Simulation summary

Sc₄CSeS₂ (P2/m) was studied in r²SCAN, where its mean atomic volume equals 17.2 Å³ per atom.

Within PET-MAD-S 1.6 (machine-learned potential), ordered Sc₀.₂₅Al₀.₇₅N (P3m1) ((0001) in-plane biaxial strain of -1%) is found to have a mean atomic volume of 11.2 Å³ per atom.

ZnAsS3 (C2/m) (on the lattice of ZnPS3) was studied in rVV10, where its calculated direct gap Eg,dir equals 1.330 eV.

Within PBEsol, In4PAsSb2 (P3m1) (remark: without LO-TO splitting) is found to have a highest phonon wavenumber at q = 0 (without LO–TO splitting) of 298 cm^-1.

Within HSE06, Sc₂Ge (P6₃/mmc) is found to have a lowest ω_opt(Γ) (< 0 if imaginary) of 123.3 cm^-1.

GaAuTe₂ (I4̄2d) was studied in rev-vdW-DF2, where its calculated bandgap equals 0.00 eV.

Within r2SCAN+D3(BJ), Al2Si2O7 (C2/m) (remark: without LO-TO splitting) is found to have a highest phonon wavenumber at q = 0 (without LO–TO splitting) of 1283 cm^-1.

Within r2SCAN+D3(BJ), TaWS2Se2 (P3m1) (+3% biaxial strain in the (0001) plane) is found to have a mean atomic volume of 21.0 Å³ per atom.

NbTa₃As₄Se₄ (Pm) was studied in r2SCAN+rVV10, where its formation energy from the elements equals -0.52 eV/atom.

Sr₃Ba₃B₂P₂O₆ (P6̄m2) was studied in PBEsol, where its average ε∞ equals 5.092, its zero-frequency electronic refractive index (directional average) equals 2.256 and its optical anisotropy Δn (ne − no) equals -0.052.

Within PET-OMat-S (machine-learned potential), Ga₂Ag₂SSe₃ (C2) is found to have a formation energy from the elements of -0.47 eV/atom.

Within PBEsol, Zr₆CN₅ (P4/mmm) is found to have a formation energy from the elements of -1.78 eV/atom.

Within SCAN, hexagonal La₂O₃ (applied [11̄00]–[0001] shear of +5.4%) is found to have an E_strain of 9.621 meV atom⁻¹ and a tangential stress of 3.560 GPa.

YLaH₄ (P4/mmm) (1/1 superlattice) was studied in PBEsol, where its formation energy from the elements equals -0.72 eV/atom.

Within r²SCAN, ordered In₀.₅Al₀.₅P (P4̄m2) is found to have a lattice parameter a of 4.018 Å, a lattice constant c of 11.40 Å, a crystallographic density Dx of 3.677 g/cc, a mean distance to the closest neighbouring atom of 2.443 Å, a minimum first-shell distance around In of 2.528 Å and a longest In–neighbour distance in the first coordination sphere of 2.538 Å.

Zn₃CdMg₂S₆ (P3m1) was studied in PBEsol, where its mean atomic volume equals 17.0 Å³ per atom.

Within PBEsol, Nb₂W₂Ge₃Si₅ (P4mm) is found to have a lowest ω_opt(Γ) (< 0 if imaginary) of 133.7 cm^-1, a basal-plane resistivity due to electron-phonon scattering at 300 K of 12.88 μΩ-cm, a phonon contribution to the c-axis resistivity at 300 K of 42.44 μΩ-cm, a dimensionless electron–phonon coupling λel-ph of 0.188 and an electron mean free path λ (300 K) of 13.12 nm.

RhAlCl6 (C2) was studied in mBEEF (remark: doubtful), where its electron band mass equals 4.47 m0.

FeMn₂Si (F4̄3m) (cell parameters taken from Mn₂FeGe) was studied in LDA (remark: doubtful), where its net magnetic moment μ equals 0.50 μB per atom.

Na3HgF6 (R3) (at 12 GPa) was studied in PET-MAD-S 1.6 (machine-learned potential) (remark: without LO-TO splitting), where its highest phonon wavenumber at q = 0 (without LO–TO splitting) equals 493 cm^-1.

GaInZn₄O₇ (P6₃/mmc) was studied in r²SCAN, where its lowest ω_opt(Γ) (< 0 if imaginary) equals 26.32 cm^-1, its average ε∞ equals 4.152 and its zero-frequency electronic refractive index (directional average) equals 2.038.

Within r²SCAN, AlGa₂In₃Sb₆ (P3m1) is found to have a crystallographic density Dx of 5.353 g/cc, a mean distance to the closest neighbouring atom of 2.728 Å, a lattice parameter a of 4.476 Å, a lattice constant c of 22.20 Å and a mean distance d_avg of the 4 nearest atoms from the Sb site of 2.754 Å.

Within SCAN+rVV10, ordered Hf₀.₅Ti₀.₅Te₂ (I4̄m2) is found to have a mean density of states in a window of roughly ±0.4 eV centred on EF of 0.529 states/eV per atom.

TaSi₂C₃ (P3m1) was studied in N12 (remark: without LO-TO splitting), where its highest phonon wavenumber at q = 0 (without LO–TO splitting) equals 801 cm^-1.

Bi₄Ir₄TeSe₃ (R3) was studied in PBEsol, where its mean atomic volume equals 21.4 Å³ per atom.

SrSb₂HfO₆ (R3) was studied in HSE06, where its calculated direct gap Eg,dir equals 4.782 eV.

Ba2AuCu (Fm-3m) was studied in vdW-DF-cx (remark: without LO-TO splitting), where its highest phonon wavenumber at q = 0 (without LO–TO splitting) equals 103 cm^-1.

ZrZnCu₂Se₄ (I4̄2m) (applied [001]–[100] shear of +3%) was studied in HSE06, where its calculated direct gap Eg,dir equals 1.818 eV.

Within HSE06, Sc4SnC2Se (P-6m2) is found to have a calculated bandgap of 0.00 eV.

ordered Sr₀.₂₅Ba₀.₇₅S (P4/mmm) was studied in vdW-DF, where its mean atomic volume equals 33.4 Å³ per atom.

Within Stillinger-Weber (force field), HgCd₄SSe₄ (R3m) ((0001) in-plane biaxial strain of +0.8%) is found to have an E_strain of 1.204 meV atom⁻¹ and a mean in-plane stress (negative in compression) of 0.878 GPa.

VTlK₂Se₄ (I4̄2m) was studied in PET-OMat-S+D3(BJ) (machine-learned potential), where its lowest ω_opt(Γ) (< 0 if imaginary) equals 40.13 cm^-1.